First-principles data

Crystal	Symmetry	System	Functional	Remark	Result
a-InGaO (In:Ga = 1:2)	-	O atom (bonded to 2 Ga; 1.65 Å from the defect) at interstitial H (charge +1; as a hydroxyl; nearest metals Ga at 2.4 Å, In at 2.8 Å, Ga at 2.8 Å, In at 3.0 Å and Ga at 3.1 Å)	LAK on r2SCAN geometries	such values missed their lab check; a learned potential made the glass	¹⁷O quadrupole coupling C_Q (eQV_zz/h) 4.74 MHz
amorphous oxide with a metal composition of In:Ga:Zn = 2:1:2	-	Ga atom (bonded to 5 O; 3.83 Å from the defect) at an O vacancy holding one H (charge -1; as H on metal; the missing O was bonded to 2 In and 2 Zn; nearest metals In at 2.0 Å, Zn at 2.0 Å, In at 2.1 Å, Zn at 2.3 Å and Ga at 3.4 Å)	LAK on r2SCAN geometries	such values missed their lab check; a learned potential made the glass; it may ionize in a larger cell; metals trap two of the electrons, and in HSE06 such forms are almost never as stable as charge +1; the sign means little, as η is near 1	⁷¹Ga quadrupole coupling C_Q (eQV_zz/h) -15.9 MHz
an O vacancy near the interface of orthorhombic Hf0.5Zr0.5O2(100) on amorphous Al2O3	-	1.0 Å into the amorphous Al2O3 from interface 2, at a site bonded to 2 Al + 1 Zr	r²SCAN	one site in one model; the same calculation in HSE06 missed its lab check	E(+1/0) − E_v, orthorhombic Hf0.5Zr0.5O2 3.02 eV
baddeleyite-type HfO2	-	Si_Hf-Ta_Hf, charge 0, spin 1/2, about C1 symmetry, nucleus: Si with 3 O at 1.67 to 1.70 Å, part of the defect and with the most spin	HSE	the isotropic part lacks core polarization	eigenvalue of A(²⁹Si) closest to zero -1652 MHz; median-magnitude eigenvalue of A(²⁹Si) -1653 MHz; silicon-29 hyperfine interaction along the principal axis of strongest coupling -1832 MHz
bare rutile SnO2(110)	-	ordered monolayer of the thiol C12H10S (R-SH → RS* + H*, R = biphenyl-4-yl, H* on a surface anion)	BEEF-vdW on rev-vdW-DF2 geometries	this kind of calculation missed its lab check; sensitive to the slab's thickness	packing density with the lowest energy per molecule among 2.33, 3.11 and 4.66 2.33 molecules/nm²
zinc-blende GaAs	F-43m	O on As's site next to interstitial H, charge +2, Cs symmetry, atom: the defect's O, with 1 H and 2 Ga as neighbours	r²SCAN	-	largest eigenvalue of the on-site force-constant matrix (all other atoms held fixed) 48.3 eV/Å²; on-site IFC (intermediate axis, other atoms fixed) 8.66 eV/Å²; on-site force constant along the softest direction (all other atoms fixed) 4.06 eV/Å²
A-La2O3	-	Hf_La-Si_La, charge +2, at a 4-fold site of O, C1 but nearly Cs symmetry, local vibrational mode: the 4th highest of 4 found about its light atoms	r²SCAN	-	fractional contribution to the mode's kinetic energy from the larger contributor of 2 oxygen atoms 1.66 Å from the defect's silicon 0.32; fraction of the mode's kinetic energy on an O atom 1.66 Å from the defect's Si (smaller fraction of 2 such atoms) 0.31; proportion of the vibrational mode's kinetic energy localised on the silicon of the defect 0.21; mode kinetic energy fraction on O at 1.64 Å from the defect's Si 0.12; inclination to the c axis of the motion of the silicon atom in the defect 36 degrees
gaseous V(OH)(OEt)3	-	name: triethoxo(hydroxo)vanadium	ωB97M-V//ωB97X-D3(BJ)	not checked against measurements	vertical ionization potential 7.84 eV; first adiabatic ionization energy 7.06 eV; vertical electron affinity (VEA) 0.51 eV; EA_adiab 1.51 eV; anion vertical electron detachment energy (VEDE) 2.26 eV
bare tetragonal W2N(001), of the β-Mo2N type	-	etch step HBr(g) → Br (on 2 W) + H (on 1 W) (HBr splitting its H-Br bond, starting over W and N), 1.46 nm² surface cell	rev-vdW-DF2//r2SCAN+rVV10	not checked against measurements; its electronic state is in doubt; the surface is metastable, as it has a lower form	ΔE_rxn (separated reactants → product) -2.73 eV
aqueous-phase rupture of the Ge–Si linkage in Ge(SiH3)3-SiH3, a cluster mimicking SiGe, by OH⁻ in the presence of N(CH3)4⁺	-	direct reaction with 1 M pre-associated etchant without forming an adduct, 3 extra explicit solvent waters	PBE0-D3(BJ)/SMD//B3LYP-D4	this method missed its lab check	reactant-complex free energy at 25 °C, referenced to the free reactants 25.9 kJ mol⁻¹; Gibbs free energy of the intermediate (bond cleaved, new group on the central atom) relative to the separated reactants at 25 °C 117.6 kJ mol⁻¹; TS2 free energy referenced to the free reactants (H-transfer step, T = 25 °C) 124.6 kJ mol⁻¹; ΔG of the product complex vs. separated reactants (25 °C) 44.6 kJ mol⁻¹
cubic diamond (C)	-	I_C, charge state +1	PBEsol (partly with r2SCAN force constants) + T-matrix	not checked against measurements; from a small supercell, whose images affect the defect strongly; the force constants are rough	minimum resonant phonon-scattering frequency, sharp or broad, from the phase shifts δ(ω) 5.5 THz
single W adatom on Ag-substituted Ta(110) (Ag in 1/4 of the top layer)	-	-	r2SCAN+rVV10	the added element's arrangement is assumed	place-exchange energy with a surface atom -2.971 eV
clean Ge(100)-p(2×2) with buckled dimers	-	Cl atom (in Cl2P; bonded to P; one of 2 alike) of reacted PCl3 (split into Cl2P (on Ge) and Cl (on Ge)), adsorbed at an areal density of 0.78/nm²	r2SCAN+rVV10	other products may be lower	Cl–P bond length 2.09 Å; Δz above the uppermost heavy atom of the adsorbate-free surface 1.2 Å
Ti(N(CH3)2)2Cl2 adsorbed on Si-terminated C54-TiSi2(111) precovered with 3.7 N(CH3)2 per nm²	-	surface cell area 1.36 nm²	rev-vdW-DF2	this method missed its lab check on clean surfaces; it binds differently on the clean surface	weakening of adsorption relative to the clean surface (positive if weaker) 1.26 eV
gaseous LaBr2	-	name: lanthanum dibromide	binary-encounter-Bethe (BEB) theory on G0W0 levels//ωB97X-D3(BJ)	not checked against measurements	total electron-impact ionization cross section at the peak 16.0 Å²; electron ionization (EI) cross-section peak energy 55 eV
ordered Ga0.5Al0.5Sb	#115	Ba_Al, alloy with ordered site occupancies	HSE	not checked against measurements	highest stable defect charge state 1 e; minimum stable charge q_min -1 e